cesium hexachlorozirconate (Fm-3m)
functional: r2SCAN+rVV10
energy of formation: -2.40 eV/atom
observed: formation enthalpy -1992 kJ/mol (298 K)

uranyl dibromide (I4/mmm)
functional: r2SCAN+D4
energy of formation: -2.33 eV/atom
observed: UO2Br2 (phase not stated): formation enthalpy -276.6 kcal/mol (298 K)

RhIrO4 (Cmmm)
functional: r2SCAN
energy of formation: -0.98 eV/atom

S6 Ti2 Zr1 (C2/m)
functional: r2SCAN+D4
energy of formation: -1.60 eV/atom

hexagonal Na3P (P63/mmc)
functional: r2SCAN
energy of formation: -0.48 eV/atom
observed: formation enthalpy -32 kcal/mol (Na3As type)

Hg1 Pb1 Tm1 (P-62m)
functional: r2SCAN
energy of formation: -0.31 eV/atom

smithsonite (zinc(II) carbonate) (R-3c)
functional: r2SCAN
energy of formation: -1.57 eV/atom
observed: formation enthalpy -813 kJ/mol, or -1.69 eV/atom (298 K)

H2 La1 Na1 O3 (Fmmm)
functional: HSE06
energy of formation: -2.01 eV/atom

Ni3 Zn1 (Pm-3m)
functional: r2SCAN
energy of formation: -0.10 eV/atom

KIrTe2 (P-3m1)
functional: r2SCAN+rVV10
energy of formation: -0.64 eV/atom

H2 Na1 O4 V1 (C2)
functional: r2SCAN
energy of formation: -1.88 eV/atom

mercury hydroxyfluoride (P212121)
functional: r2SCAN+D4
energy of formation: -1.16 eV/atom

Bi2 O1 Te2 (R-3m)
functional: r2SCAN+rVV10
energy of formation: -0.43 eV/atom

Lu2 O5 Zr1 (I-4m2)
functional: r2SCAN
energy of formation: -3.68 eV/atom

BaTl6 (R-3m)
functional: r2SCAN
energy of formation: -0.17 eV/atom

Rh1 Ru1 Tc6 (P-6m2)
functional: r2SCAN
energy of formation: -0.11 eV/atom